First-principles data

PBE run on orthorhombic YScAlN3 (Imm2) finished: calculated band gap = 0.52 eV
rev-vdW-DF2 run on monoclinic Sn5Ge3 (Cm), uniaxial strain ε = +3% along [010] finished: density of states within about 0.2 eV of the Fermi level = 0.108 states/eV per atom
PBE+D3(BJ) run on trigonal InGaSe2 (P-3m1) finished: volume = 26.9 Å³/atom
PBE run on trigonal GaVCGe (P3m1) (remark: doubtful: it includes the strain energy of another functional's geometry) finished: formation energy = 0.64 eV/atom